## surface step Ru(acac)3* → Ru(CH3C(O)CHC(CH2)O)(acac)2* + H* on a slab of Ru(0001) carrying 23.9 preadsorbed B atoms per nm², 1.59 nm² cell, acac: acetylacetonate
RPBE//rev-vdW-DF2 results
remark: the surface itself rearranges; the layer rearranges into a lower form than its reference; the search may have missed a lower arrangement of the layer
transition-state energy referenced to the vapour-phase reactant: 2.07 eV
coverage-induced shift of the transition-state energy from its clean-surface value, both relative to the gas phase: 0.77 eV

## the reaction MoH2(EtCp)2* → MoH2(cyclo[C(CHCH3)CHCHCHCH])(EtCp)* + H* on Mo(110) precovered with 9.1 H per nm², 1.75 nm² cell
r²SCAN+rVV10//rev-vdW-DF2 results
remark: the same calculation in rev-vdW-DF2 missed its lab check on clean surfaces' barriers
transition-state energy referenced to the vapour-phase reactant: -4.21 eV
coverage-induced shift of the transition-state energy from its clean-surface value, both relative to the gas phase: 0.71 eV